Computed values

[r2SCAN] NpO₆S [#14]: magnetic moment per atom = 0.12 Bohr magnetons per atom
[r2SCAN] Co₂ZrGe₂ [#139]: magnetic moment per atom = 0.00 Bohr magnetons per atom
[r²SCAN+rVV10] PuFr₂Cl₆ [#164]: magnetic moment per atom = 0.44 Bohr magnetons per atom
[r²SCAN+rVV10] Tl₃Br₇F [#8]: magnetic moment per atom = 0.08 Bohr magnetons per atom